1. CuAsTe in #62: PBEsol formation energy per atom 0.00 eV/atom
2. MgCu7Sb8F48 in #225: r2SCAN formation energy per atom -2.27 eV/atom
3. Nb2O13Se4 in #7: HSE06 formation energy per atom -1.44 eV/atom
4. Sc8Ti9RhB36 in R-3m: PBEsol formation energy per atom -0.97 eV/atom
5. LaMnNi4 in P-6m2: r2SCAN formation energy per atom -0.23 eV/atom [measured: LaMnNi4 (P6/mmm): formation enthalpy -32 kcal/mol (298 K, aluminum solution calorimetry)]
6. LiSiF5 in #15: r2SCAN+rVV10 formation energy per atom -3.38 eV/atom
7. Pb2SiSe4 in P21/c: r2SCAN+rVV10 formation energy per atom -0.61 eV/atom
8. MgZn3O4 in Cm: r2SCAN+rVV10 formation energy per atom -1.98 eV/atom
9. Sn3In2Ba3 in #63: PBEsol formation energy per atom -0.62 eV/atom
10. InAg2Te3 in #9: r2SCAN+rVV10 formation energy per atom -0.18 eV/atom
11. Hg2CsBr5 in #11: r2SCAN+rVV10 formation energy per atom -0.95 eV/atom
12. Sr2PdGe3 in Fmmm: r2SCAN formation energy per atom -0.75 eV/atom
13. FeNbTe2 in P21/c, no spin: r2SCAN+rVV10 formation energy per atom -0.20 eV/atom
14. Zr2V6Sb9 in P4/nmm: r2SCAN formation energy per atom -0.35 eV/atom
15. Ta36SnBa5O96 in #5: r2SCAN formation energy per atom -3.12 eV/atom
16. Mg7PbAg16Ge8O32 in #82: r2SCAN formation energy per atom -1.42 eV/atom